Within HSE06 + spin-orbit coupling, a Si1−xSnx (x = 0.125)/Si1−xGex (x = 0.78125) heterostructure grown on Ge(001) is found to have a calculated band gap E_g of Si0.21875Ge0.78125 of 0.813 eV.